{"compound": "C on Si's site with added F near the interface of nitrided SiO2 on the polar faces of 4H-SiC", "system": "4H-SiC (0001) Si-face/SiO2 after nitridation, interface 1, 3.2 Å into the 4H-SiC", "method": "HSE", "remark": "one site in one model; not checked against measurements", "energy change on passivation with the atomic chemical potential set by F2 molecules and the Fermi level at the center of the 4H-SiC bandgap (negative if energy is released) [eV]": -0.85, "ΔEr of passivation by HF releasing 1/2 H2 (ΔEr < 0 exothermic), EF = midgap of 4H-SiC [eV]": 2.06}